First-principles data

When the gas-phase ion-pair formation e⁻ + MoEt → Mo⁺ + C2H5⁻ + e⁻ is calculated with PBE0-D3(BJ)//ωB97X-D3(BJ) (remark: not checked against measurements), the thermochemical threshold at 0 K is 9.40 eV.